Calculated properties

Q: What does GGA-PBE give for Zn5S2SeTe2 (space group C2221)?
A: The electron band mass is 0.10 m_e.

Q: What does GGA-PBEsol give for In2SiGeO7 (space group Cm) (under uniaxial strain of -1.6% in the [001] direction)?
A: The electron band mass is 0.30 m_e.

Q: What does GLLB-SC give for LiBeAs (space group P4/nmm)?
A: The electron band mass is 0.33 m_e.

Task: estimate the GLLB-SC result for LiTaO3 (space group Pnma).
Answer: electron band mass 1.33 m_e

Task: estimate the optB88-vdW result for lanthanum oxide iodide (space group P4/nmm).
Answer: electron band mass 1.03 m_e

Task: estimate the SCAN result for Bi2FeAlO6 (space group R3).
Answer: electron band mass 3.35 m_e

Task: estimate the PBEsol+D3 result for PbFCl-type BaFI.
Answer: electron band mass 0.44 m_e

Q: What does DFT-LDA give for ordered AlAs0.5Sb0.5 (space group R3m)?
A: The electron band mass is 0.10 m_e.

Q: What does GGA-PBE give for La2PbTiO6 (space group R-3) (+3.6% isotropic strain within the (0001) plane)?
A: The electron band mass is 2.49 m_e.

Task: estimate the GGA-PBE result for Al3GaSb2As2 (space group Fmm2) (under biaxial strain of +1.6% in the (001) plane, other dimensions fixed).
Answer: electron band mass 0.05 m_e

Task: estimate the GGA-PBE result for Zn4SSe2Te (space group P3m1) (under biaxial strain of +2.4% in the (0001) plane, other dimensions fixed) (remark: doubtful: the gap is so narrow that the bands may be inverted).
Answer: electron band mass 0.09 m_e

Q: What does GGA-PBEsol give for ZrGe2SiO8 (space group C2)?
A: The electron band mass is 0.64 m_e.

Q: What does GGA-PBE give for Hf2PtNiSn2 (space group R3m)?
A: The electron band mass is 0.80 m_e.

Q: What does AM05 give for BaCaSn2O6 (space group P4/mmm)?
A: The electron band mass is 0.19 m_e.

Task: estimate the GGA-PBEsol result for anhydrous magnesium sulfate (space group I-4).
Answer: electron band mass 0.60 m_e

Q: What does PBE+D3 give for ordered Mg0.5Zn0.5O (space group C2/m) (under uniaxial strain of -2.4% in the [100] direction)?
A: The electron band mass is 0.28 m_e.

Q: What does rSCAN give for ScAl3O6 (space group R3)?
A: The electron band mass is 2.65 m_e.

Q: What does GGA-PBEsol give for PbSbAsO6 (space group P-31c) (under biaxial strain of +2.4% in the (0001) plane, other dimensions fixed)?
A: The electron band mass is 0.36 m_e.

Q: What does DFT-LDA give for a 2D sheet of ordered InSe0.5S0.5?
A: The electron band mass is 0.20 m_e.

Q: What does GGA-PBEsol give for a 2D sheet of gallium monosulfide?
A: The electron band mass is 0.52 m_e.

Task: estimate the GLLB-SC result for Cd3MgSe3Te (space group P3m1) (+1.5% axial strain along [11-20] at fixed cross-section).
Answer: electron band mass 0.13 m_e

Task: estimate the optB86b-vdW result for PbCaTi2O6 (space group P4/mmm).
Answer: electron band mass 0.62 m_e

Q: What does DFT-LDA give for WMo3S8 (space group P-6m2)?
A: The electron band mass is 0.60 m_e.

Q: What does GGA-PBEsol give for In4GaAl2P7 (space group R3m) (under uniaxial strain of -2% in the [0001] direction)?
A: The electron band mass is 0.14 m_e.